With harmonic phonons in HSE06 (as a correction to r2SCAN's), we obtain for chalcopyrite CuGaS2 in I-42d (element: Cu) a one-dimensional root-mean-square displacement of copper at 0 K (HSE06) of 0.0528 Å and a one-dimensional root-mean-square displacement of copper at 298 K (HSE06) of 0.120 Å.